Calculated properties

ωB97M-V//ωB97X-D3(BJ) predicts that gaseous [NbF5]2 (name: niobium pentafluoride dimer) (remark: not checked against measurements; probably too low, as the hole spreads too widely) has a vertical IE of 14.98 eV. PBE0-D3(BJ)//ωB97X-D3(BJ) predicts that the electron-induced loss of a singly charged oxygen cation from gas-phase Ir(O)H2 leaving neutral IrH2 and 2 free electrons (remark: not checked against measurements) has a thermochemical threshold at 0 K of 18.30 eV.